Simulation summary

Formula; Symmetry; Case; Method; Remark; Result
Laves phase RbBi2; -; -; r²SCAN+rVV10; -; bulk modulus 33 GPa
VP2O7; No. 15; -; r²SCAN+U; -; "modulus of rigidity 39 GPa; elastic modulus (E) 84 GPa"
RhBi3; No. 62; -; r²SCAN+rVV10; -; V/N 27.0 Å3/atom
LiNiVO4; No. 91; -; HSE06; -; calculated band gap Eg 3.94 eV
SiP2O7; P63/m; (11-20) surface; r²SCAN+rVV10; -; γ_surf 1.13 J/m2
Li2NiMn3O8; P4332; -; HSE06; -; calculated band gap Eg 3.11 eV
Lu2Sc2O4(OH)2Se; No. 166; -; vdW-DF-cx; -; ΔEf -2.79 eV per atom
La2Se3(01-12) surface; No. 167; -; HSE06, as a correction to r²SCAN; -; "ionisation energy (IE) of the most stable crystal face calculated with HSE06 5.77 eV; electron affinity χ calculated with HSE06 2.64 eV"
Li47TcO23N; No. 6; -; PBE0; -; V/N 7.9 Å3/atom
YZrAsS; P4/nmm; (110) surface; r2SCAN; -; γ_surf 0.64 J/m2
rocksalt YS(001) surface; No. 225; -; r²SCAN+rVV10; -; γ_surf 0.83 J/m2
YHf2VO8; No. 121; -; r2SCAN; -; net spin moment 0.00 μB/atom
Nb5S8; No. 149; -; r²SCAN+rVV10; the magnetic order is undecided; "highest magnetic moment on any atom 1.07 μB; magnetization 0.02 T; magnitude of the spin polarization at the Fermi level 27 %; energy of the lowest non-ferromagnetic order relative to the ferromagnetic state -6 meV per magnetic atom"
Y5Hf3N8; No. 166; -; r²SCAN+rVV10; -; "crystal elongation from the Wulff construction 1.01; ECS flatness 1; fraction of the Wulff shape covered by the predominant {hkl} family 100 %; area-averaged γ of the equilibrium crystal shape (ECS) 1.59 J/m2; formation energy of a 5 nm nanoparticle -1.861 eV per atom; sphericity of the equilibrium crystal shape 0.81"
Pd5ZnSe; No. 123; -; r2SCAN; -; "crystal elongation from the Wulff construction 1; ECS flatness 1.21; area-averaged γ of the equilibrium crystal shape (ECS) 1.15 J/m2; formation energy of a 5 nm nanoparticle -0.199 eV per atom; sphericity of the equilibrium crystal shape 0.94; {001} Wulff area fraction 17 %"
LiCuZnTe2; No. 115; spin-unpolarized; HSE06; -; V/N 24.3 Å3/atom